## Mo(110)-(2×1) with 0.5 ML of O in threefold hollow sites, Hf atom (in Cl3Hf; bonded to 3 Cl, and to 2 O of the surface) of reacted HfCl4 (split into Cl3Hf (on Mo and O) and Cl (on Mo)), surface coverage 0.89 nm⁻²
r2SCAN+rVV10 results
remark: other products may be lower
smallest bond length d(Hf–Cl): 2.33 Å
length of the longest hafnium–chlorine bond: 2.51 Å
shortest adsorbate–surface Hf–O distance: 2.00 Å
distance from Hf to the farthest surface O atom bonded to it: 2.03 Å
vertical offset Δz from the highest non-H atom of the pre-adsorption surface: 1.4 Å

## amorphous HfO2 surface bearing 6.7 OH groups per nm², reaction O-H* + Hf(NMe2)4 → O-Hf(NMe2)3* + HNMe2 (Hf(NMe2)4 = tetrakis(dimethylamido)hafnium) at a full inhibitor layer of ethanethiol (bound by EtSH + OH* → C2H5S* + H2O; 3.3 per nm²), 1.19 nm² of surface per supercell
r2SCAN+rVV10 results
remark: not checked against measurements; from a constrained structure, not a true saddle; one patch of a glass that a learned potential made
energy of the transition state with respect to the separated reactants: 0.18 eV
Ea from the adsorbed state: 1.05 eV
ETS(inhibited) − ETS(uninhibited), each at its best site: 2.24 eV

## beta-Si3N4 (0001) surface bearing 6.0 NH2 and 6.0 NH per nm², etch step (*N)2(*NH)SiF + H2O(g) → (*N)2SiF(OH)···*NH2 (H2O adding across the Si-N back bond (to *NH)), periodic surface cell, 1.50 nm² in area
ωB97M-V//r2SCAN+rVV10 results
remark: not checked against measurements
E_ads before reaction (negative = bound): -0.42 eV
product energy with respect to the separated reactants: 0.64 eV

## rutile SnO2 (space group P42/mnm), Al on Sn's site next to a vacancy of O, charge +2, spin 1/2, about Cs symmetry, nucleus: Sn with 6 O at 2.04 to 2.10 Å, 4.91 Å from the atom with the most spin, mean of 2 alike
HSE06 results
remark: the isotropic part lacks core polarization
¹¹⁹Sn isotropic hyperfine parameter: 11.2 MHz
anisotropic ¹¹⁹Sn hyperfine coupling constant b (A∥ = a + 2b): -0.47 MHz